Simulation summary

1. (010) YF3 with one additional YF3 unit, reaction Y* + 3 F* + 3 SiCl4(g) → YCl3(g) + 3 SiFCl3(g) at the added Y atom (originally bonded to 6 F), cell area 1.66 nm²: HSE06-D3(BJ)//r2SCAN+rVV10 (remark: r2SCAN+rVV10 missed its lab check on which materials etch) net reaction energy per atom removed 1.97 eV
2. bilayer of GaSe-type Ga2SSe (S-Ga-Ga-Se from the bottom) on SnS2 midway between AbC AccA and AbC BaaB stacking, stacking sequence read from the bottom up, capital letters denote anions, lattice-matched by strain: HSE06-D3(BJ) on r2SCAN+rVV10 geometries (remark: not checked against measurements) electrostatic potential jump from the vacuum below to the vacuum above 223.1 mV